Calculated properties

| formula | space group | case | method | remark | result |
|---|---|---|---|---|---|
| diamond cubic Si | Fd-3m | C on Si's site next to S on Si's site, in its lowest form at each charge | DD-r2SCAN | - | lowest principal value of the elastic dipole (positive if it expands the crystal) (charge 0) -19.0 eV; middle principal value of the elastic dipole (positive if it expands the crystal) (charge 0) -19.0 eV; highest principal value of the elastic dipole (positive if it expands the crystal) (charge 0) 3.5 eV |
| zinc-blende GaAs | F-43m | B on Ga's site next to Ga on As's site, in its lowest form at each charge | DFT-HSE06 | - | lowest principal value of the elastic dipole (positive if it expands the crystal) (charge -1, Fermi level at the valence band top) -11.9 eV; middle principal value of the elastic dipole (positive if it expands the crystal) (charge -1, Fermi level at the valence band top) -6.7 eV; highest principal value of the elastic dipole (positive if it expands the crystal) (charge -1, Fermi level at the valence band top) -5.5 eV |
| 4H-SiC | - | complex formed by a magnesium-on-silicon substitution and a nitrogen-on-carbon substitution, lowest-energy structure taken separately for each charge | DFT-HSE06 | not checked against measurements | lowest principal value of the elastic dipole (positive if it expands the crystal) (charge 0) 2.4 eV; middle principal value of the elastic dipole (positive if it expands the crystal) (charge 0) 5.7 eV; highest principal value of the elastic dipole (positive if it expands the crystal) (charge 0) 10.5 eV |
| wurtzite BeO | P6_3mc | complex formed by a fluorine-on-oxygen substitution and a fluorine-on-oxygen substitution, lowest-energy structure taken separately for each charge | DFT-HSE06 | not checked against measurements | lowest principal value of the elastic dipole (positive if it expands the crystal) (charge -2, Fermi level at the valence band top) 16.0 eV; middle principal value of the elastic dipole (positive if it expands the crystal) (charge -2, Fermi level at the valence band top) 17.9 eV; highest principal value of the elastic dipole (positive if it expands the crystal) (charge -2, Fermi level at the valence band top) 42.6 eV |